First-principles data

Pt$_3$Se$_4$Te$_2$, 2D sheet / DFT-LDA (remark: doubtful) / ionization potential 5.22 eV